H_i defect in amorphous In-Zn oxide, cation ratio In:Zn = 1:3, 153-atom sample no. 4 by HISS + transition-state theory with r2SCAN prefactors (remark: a learned potential made the glass; the activation energy is too high, to judge by measurements) -> log10 of the defect's diffusivity in cm²/s (charge +1, at 100 °C) -15.3
4H-CSi, interstitial nitrogen atom neighboring substitutional titanium on the silicon site (N(i)–Ti(Si)), 4H polytype, charge +2, Cs symmetry, local vibrational mode: the only one, mainly a stretch of C-N by r2SCAN meta-GGA -> share of the mode's kinetic energy (on a C 1.26 Å from the defect's N) 0.55, share of the mode's kinetic energy (on the defect's N) 0.45, angle of the motion from the c axis (for the defect's N) 61 degrees
Si2H6* → SiH3SiH2* + H* on Co/Si-terminated CoSi(100) with 1.9 Cp/nm² preadsorbed, 1.56 nm² cell by RPBE//rev-vdW-DF2 (remark: not checked against measurements; it may split as it lands) -> reaction energy (each species adsorbed separately) -0.39 eV
S2Sn in No. 164, 1T polytype, in shear on (0001) along [2-1-10], other stresses relaxed by optB88-vdW (remark: not checked against measurements; the indices depend on the axes' setting, which may be turned 180° about c from the usual one) -> engineering shear strain at the peak stress 8.8 %
HfO4Zr in No. 7, substitutional chromium on the hafnium site (Cr(Hf)), polar orthorhombic phase, Hf and Zr in alternate (001) planes, charge -1, spin 3/2, about C1 symmetry, nucleus: Cr with 6 O at 1.94 to 2.21 Å, part of the defect and with the most spin by DD-PBE0 on HSE06 geometries (remark: transition-metal guests' couplings missed their lab check; the orbital term is left out, and may be large) -> isotropic ⁵³Cr hyperfine coupling a 30.8 MHz, axial ⁵³Cr hyperfine coupling b (A∥ = a + 2b) 1.62 MHz
SiH3CH3_ad on the Si termination of tetragonal WSi2(112) already bearing W adatoms at an areal density of 18.5 nm⁻², 1.24 nm² cell by RPBE//rev-vdW-DF2 (remark: the same calculation in rev-vdW-DF2 missed its lab check on clean surfaces; an adsorbed state may be short-lived; it may split as it lands; the layer is metastable; it binds differently on the clean surface) -> change in adsorption energy from the clean surface (positive if weaker) -2.42 eV
clean Si0.75Ge0.25(001)-2×1, band of the rock of AsH2 bonded to Si (one mode per cell) at the reacting site after the step AsH3(g) → AsH2* + H* (at the two atoms of one dimer (bare Si and bare Si)), 2.4 nm² cell by r2SCAN+rVV10 (remark: not checked against measurements; the product may have lower forms) -> infrared intensity (per cell, field normal to the surface) 1.7 km/mol
diamond cubic Si in No. 227, interstitial carbon atom neighboring a substitutional aluminum dopant (C(i)–Al(Si)), net spin 1 μB at charge 0 and 0 μB at charge -1, in a metastable form at charge 0 by DD-r2SCAN -> transition level above valence band (0/-1) 0.65 eV, transition level below conduction band (0/-1) 0.49 eV
O2Si, Si recoil, α-quartz structure, bonded to 4 O, 180-atom cell at 0 K, kicked about 3° off [0001], 42° from pointing at a bonded neighbour, on a line that passes 0.9 Å from the O atom 4.3 Å ahead by r2SCAN molecular dynamics (remark: this method missed its lab check in oxides; a lower window of damage may have been missed; from the kinematics of one head-on collision with a free atom) -> minimum H ion energy to give the threshold recoil (for any lasting damage) 335 eV, minimum He ion energy to give the threshold recoil (for any lasting damage) 103 eV, minimum B ion energy to give the threshold recoil (for any lasting damage) 55.8 eV, minimum F ion energy to give the threshold recoil (for any lasting damage) 46.5 eV, minimum Ar ion energy to give the threshold recoil (for any lasting damage) 46.2 eV, minimum As ion energy to give the threshold recoil (for any lasting damage) 56.5 eV
argutite (GeO2), substitutional gold on the germanium site (Au(Ge)), charge -1, spin 1, about D2h symmetry, nucleus: Ge with 6 O at 1.82 to 1.94 Å, 2.92 Å from the atom with the most spin, mean of 2 alike by PBEsol on HSE06 geometries (remark: the isotropic part lacks core polarization) -> isotropic ⁷³Ge hyperfine coupling a 3.64 MHz, axial ⁷³Ge hyperfine coupling b (A∥ = a + 2b) -0.14 MHz
reaction CO2* → CO* + O* on Mo(321) precovered with 9.0 CO per nm², 1.11 nm² cell by rev-vdW-DF2 (remark: this method missed its lab check on clean surfaces' barriers; the layer has a lower arrangement that the search missed; the barrier may be far too high, as the path may not begin at the reactant's lowest pose; the layer rearranges into a higher form than its reference, and a lower one may exist; the search may have missed a lower arrangement of the layer; any barrier to entering the layer is left out) -> energy of the transition state relative to the gas-phase reactant -0.43 eV
As on Si's site near the interface of SiO2 on Si(001) (model 3), 1.6 Å into the amorphous SiO2 from interface 2, at a site bonded to 4 O by HSE06 hybrid DFT (remark: one site in one model) -> net spin moment (charge state -1) 0.00 μB, length of the As atom's shortest bond, to O (charge state -1) 1.794 Å, intrinsic atomic orbital (IAO) charge of the As atom (charge state -1) 1.31 e
bare (0001)-oriented β-Si3N4 surface, Si atom (bonded to 3 H and N; one of 3 alike) of intact adsorbed trisilylamine, coverage 0.67 per nm² by PBEsol ΔSCF on r2SCAN+rVV10 geometries (remark: its lab check passed, but had no case like this; the surface is metastable, as it has a lower form; at best metastable, as a reacted form is lower) -> core-level Si 2p3/2 binding energy (from the vacuum level of the adsorbate-free surface, calibrated to one measured line) 107.54 eV, core-level Si 2p3/2 binding-energy shift (relative to the substrate's own line) 0.81 eV
wurtzite AlN in P63mc, Hf on Al's site next to Y on Al's site, charge 0, spin 1/2, about C1 symmetry, nucleus: Hf with 4 N at 2.02 to 2.10 Å, part of the defect and with the most spin by DD-PBE0 on HSE06 geometries -> net spin on the atom (in its Voronoi cell) 0.310 electrons
inward diffusion of B at the Rh(100) surface, 1.7 B atoms/nm², from its most stable site on the surface to that up to 2.15 Å deep by RPBE on rescaled rev-vdW-DF2 geometries (remark: not checked against measurements) -> overall barrier (without zero-point energy) 1.22 eV
the reaction SiCl3F* → SiCl2F* + Cl* on Si-terminated ZrSi2(021) (axes c < a < b) by harmonic transition-state theory on rev-vdW-DF2 (remark: this method missed its lab check on barriers; DFT didn't follow the whole path) -> log10 of the forward rate constant in s⁻¹ (200 °C) 9.7, log10 of the forward rate constant in s⁻¹ (300 °C) 10.1, log10 of the forward rate constant in s⁻¹ (400 °C) 10.4, log10 of the backward rate constant in s⁻¹ (300 °C, per site at unit coverages) -3.4, log10 of the reaction probability per collision from the gas (300 °C) -3.3
[FeBr2(H2O)4]⁺(aq), octahedral, sextet by ωB97M-V/SMD//B3LYP-D4 with 12 explicit outer waters -> total intrinsic atomic orbital charge on the outer waters 0.55 e
perovskite (CaTiO3)_8 containing 1 Ca-site Na and 1 Ti-site Ta, one quasi-random cell, stress-free, space group P1, pseudocubic axes a ≤ b ≤ c by DFT-LDA (remark: not checked against measurements) -> lattice constant a 3.771 Å, lattice constant b 3.781 Å, lattice constant c 3.785 Å, volume per formula unit 53.96 Å³
a-In-Ga-O (cation ratio In:Ga = 1:5), O atom (bonded to 3 Ga; 2.33 Å from the defect) at an O vacancy holding one H (charge -1; as H on metal; the missing O was bonded to 4 Ga; nearest metals Ga at 1.4 Å, Ga at 1.8 Å, Ga at 2.3 Å, Ga at 2.5 Å and Ga at 3.3 Å) by LAK on r2SCAN geometries (remark: such values missed their lab check; a learned potential made the glass; it may ionize in a larger cell; metals trap two of the electrons, and in HSE06 such forms are almost never as stable as charge +1; the sign means little, as η is near 1) -> quadrupole coupling C_Q of ¹⁷O -5.14 MHz
Cr3Si in No. 223, anti-site disordering, long-range order parameter 0.75, where 1 is ordered and 0 random, begun with parallel moments, atoms at rest, averaged over directions, two spin channels in parallel by r2SCAN + Kubo-Greenwood on PBEsol geometries (remark: not checked against measurements; spin mixing could raise it; some moments ended antiparallel, which may not be the lowest order; this functional tends to overestimate metals' moments) -> residual resistivity 102 μΩ cm
the first intermediate in the aqueous cleavage of the Si-O bond of SiF3-OSiH3 (a cluster model of SiO2) by HF, 4 further explicit waters, etchant at 1 mol/L, associative path; at this point: adduct by ωB97M-V/SMD//B3LYP-D4 -> Si-O Wiberg bond order (bond to the leaving group) 0.67, intrinsic atomic orbital charge on the central Si 2.05 e, intrinsic atomic orbital charge on the leaving O -1.01 e
amorphous In-Ga-Zn oxide (In:Ga:Zn = 2:1:2), O atom (bonded to 1 In and 2 Zn; to 1 In and 3 Zn without the defect; 1.89 Å from the defect) at an O vacancy (charge +2; the missing O was bonded to 3 In and 1 Zn; nearest metals Zn at 2.0 Å, In at 2.2 Å, In at 2.6 Å, Zn at 2.8 Å and In at 3.2 Å) by LAK on r2SCAN geometries (remark: such values missed their lab check; a learned potential made the glass) -> quadrupole coupling C_Q of ¹⁷O 4.51 MHz
clean TiC(100) surface, ordered monolayer of the thiol C8H18S (R-SH → RS* + ½ H2, R = octyl), 4.29 molecules per nm², 2 per cell by rev-vdW-DF2 (remark: not checked against measurements) -> reaction energy per molecule (from the uncoated surface and the gas, negative if favourable) -1.32 eV, reaction energy per area (from the uncoated surface and the gas, negative if favourable) -5.6 eV/nm², work function of the uncoated surface 4.69 eV
gaseous RuO2F, name: fluorodioxoruthenium by binary-encounter-Bethe (BEB) theory on Hartree-Fock orbitals with an ωB97M-V threshold (remark: not checked against measurements; its ionization threshold is unsure; Hartree-Fock's electronic state differs from DFT's, so it's rougher) -> total electron-impact ionization cross section at 12 eV 0.0311 Å², total electron-impact ionization cross section at 15 eV 0.273 Å²
vacancy-compensated Ho-doped Pca2₁ ZrO2, Ho on 6.25% of cation sites and vacancies on 1.56% of O sites, stress-free, one quasi-random Zr30Ho2O63 cell, uniform polarization reversal with the polar and spacer layers swapping roles by r2SCAN+rVV10 (remark: 4f levels left out) -> volume per cation site (at the transition state) 34.28 Å³, calculated band gap (at the transition state) 4.01 eV
trisilylamine (TSA) on the bare GaN(10-10) surface, coverage 1.01 per nm², intact by r2SCAN+rVV10 (remark: at best metastable, as a reacted form is lower in r2SCAN+rVV10) -> deformation energy of the surface 0.07 eV, deformation energy of the adsorbate 0.16 eV, interaction energy of the deformed adsorbate and surface -1.39 eV, nonlocal dispersion term of the adsorption energy -0.47 eV
fluorine-passivated α-Al2O3(0001) with 10.2 fluorine atoms per nm², ligand transfer F* + GaCl3 → Cl* + GaFCl2, which hands Cl to a top Al atom (originally bonded to 2 O and 2 F), 1.37 nm² cell by ωB97M-V//r2SCAN+rVV10 (remark: not checked against measurements; the starting site has a lower form) -> energy of the most strongly bound state found (relative to the separated reactants) -1.24 eV, reaction energy (from the most strongly bound state found to the separated products) 1.78 eV
SiH3N(CH3)2 on CoSi2(111), Si-terminated, precovered with acac (3.4 nm⁻²), 1.49 nm² cell, acac: acetylacetonate by optB88-vdW//rev-vdW-DF2 (remark: the same calculation in rev-vdW-DF2 missed its lab check on clean surfaces; the surface itself rearranges; the layer rearranges into a lower form than its reference; an adsorbed state may be short-lived; it may split as it lands; the layer has a lower arrangement that the search missed) -> adsorption energy (negative if bound) -0.46 eV
gas-phase ligand exchange SiH2Cl2 + Si(CH3)3(N(CH3)2) → SiHCl2N(CH3)2 + SiH(CH3)3 by PBE0-D3(BJ)//ωB97X-D3(BJ) (remark: not checked against measurements) -> reaction enthalpy at 298 K -21.9 kJ/mol
Si2Ti in No. 63, sulfur interstitial migration, on the way S takes a site of Si and pushes that atom out, at the highest saddle for diffusion in three dimensions, S next to 5 Si and 2 Ti, host Si displaced off the lattice sites by r2SCAN meta-GGA -> vibrational energy ħω of S in the fixed host (lower of two modes across the path) 36 meV, vibrational energy ħω of S in the fixed host (higher of two modes across the path) 55 meV
Si-doped Ir Σ5 (210)[001] symmetric tilt grain boundary (fcc), one solute atom per 0.83 nm² by RPBE (remark: only its sign in r2SCAN was checked against measurements; the fracture surfaces are metastable) -> Rice-Wang change in the work of separation per solute atom (negative if embrittling) (solute at its most stable site on either fracture surface) -0.56 eV
Al(C2H5)3 on Al-terminated NiAl(100) by detailed balance with unit sticking on r2SCAN+rVV10//rev-vdW-DF2 (remark: the same calculation in rev-vdW-DF2 missed its lab check on binding energies; some starts fell apart, so it may be short-lived) -> log10 of the desorption rate constant in s⁻¹ (200 °C) 0.8, log10 of the desorption rate constant in s⁻¹ (300 °C) 3.9, log10 of the desorption rate constant in s⁻¹ (400 °C) 6.0